Calculated properties

Calculations on orthorhombic CoAsS in Pmn2_1 with LDA (remark: without LO-TO splitting) yield a highest optical phonon frequency at Γ of 419 1/cm.
Calculations on pyrochlore Cd2Ta2O7 with MS1 yield an E_form of -2.3 eV atom⁻¹.
Calculations on orthorhombic ordered HfSn0.5Ge0.5O4 in C222 with vdW-DF yield an E_form of -2.6 eV atom⁻¹.
With r2SCAN, we obtain for orthorhombic Sr2Mg2PdPtSi4 in C222 (+1.5% (100) biaxial strain) a density of states within about 0.2 eV of the Fermi energy of 0.307 states/eV per atom, a strain energy of 4.600 meV/atom and a mean in-plane stress σ_∥ (positive = tensile) of 2.518 GPa.
With N12, we obtain for monoclinic ordered CdSnS1.5Se0.5 in Cm an E_form of -0.4 eV atom⁻¹.
Calculations on Ca3Cd2 in P-3m1 (on the lattice of Ca3Ag2) with PBEsol yield an intrinsic resistivity at 300 K of 32 μΩ cm.
Calculations on tetragonal La3ZnN3 in P4/mmm with BEEF-vdW yield a density of states within about 0.2 eV of the Fermi energy of 0.419 states/eV per atom.
With LDA, we obtain for Mg2BiN in R-3m an E_form of -0.8 eV atom⁻¹.